{"compound": "Sn4Cu3Au", "space_group": "C2", "method": "r2SCAN meta-GGA", "shortest center-to-vertex distance in the Au coordination polyhedron [angstrom]": 2.620, "longest Au–X distance (X = first-shell neighbor) [angstrom]": 2.818}